DFT results

Q: What does r²SCAN+D3(BJ) give for Li4Ga4Se7Te (space group P3m1)?
A: The mean atomic volume is 22.1 Å3/atom.